Crystal, Space group, Case, Functional, Remark, Result
Ga3AlAs4, P3m1, "Bi substituting for As (site 1 of 4), 1 in 16", PET-OMat-S+D3(BJ) (machine-learned potential), -, substitution energy 1.27 eV
tetragonal intermetallic Hf4FeZn3, "P4/mmm, #123", -, DFT (PBEsol), -, lattice constant a 3.202 Å; lattice constant c 13.06 Å
tetragonal copper zinc aluminum selenide (Cu2ZnAlSe4), "I-42m, #121", -, DFT (PBEsol), -, density of states within about 0.4 eV of the Fermi level 0.480 states/eV per atom
tetragonal intermetallic Mn3Co5Ni2, "P4/mmm, #123", -, HSE03, not the ground state, density of states within about 0.4 eV of the Fermi level 0.376 states/eV per atom; spin polarisation near the Fermi level -44.88 %; largest spin moment on one atom 3.816 μB
orthorhombic hafnium vanadium phosphide (HfV2P), "Cmcm, #63", -, HSE06 hybrid DFT, -, density of states within about 0.4 eV of the Fermi level 0.351 states/eV per atom
TiPt5, -, "(100) film, about 10 Å thick, with Co for the outermost Pt", vdW-DF-cx, doubtful, calculated band gap 0.00 eV
W2TiMoS8, Pmm2, "P substituting for S (next to 2 Mo and 1 W), 1 in 32", DFT (PBEsol), doubtful: it includes the strain energy of another functional's geometry, substitution energy 1.78 eV
orthorhombic intermetallic NbMo4, "Fmmm, #69", "(010) surface, film thickness 4.5 Å", DFT (PBEsol), -, surface energy 2.88 J/m²